Computed values

With PET-MAD-S 1.6 (machine-learned potential), we obtain for BaMgAu2Al2 (space group P-3m1) a formation energy of -0.65 eV atom⁻¹.

With r2SCAN+SOC, we obtain for RuO2 (space group P42/mnm) (under uniaxial strain of +0.5% in the [100] direction) a density of states N(E) averaged over approximately EF ± 0.2 eV of 0.506 states/eV per atom, a strain energy of 0.078 meV atom⁻¹ and a uniaxial stress (+ tensile, − compressive) of 0.497 GPa.

With optB86b-vdW, we obtain for NbPdGa (space group P63/mmc) a density of states N(E) averaged over approximately EF ± 0.2 eV of 0.602 states/eV per atom.

Calculations on Au3TaSe4 (space group P-43m) with PET-OMAD-S (machine-learned potential) yield a volume of 27.6 A^3/atom.